Q: What does vdW-DF2 give for thiophene adsorbed on bare TiN(100) (coverage 0.86 per nm², intact)?
A: The shortest bond from adsorbate C to surface Ti is 2.32 angstrom.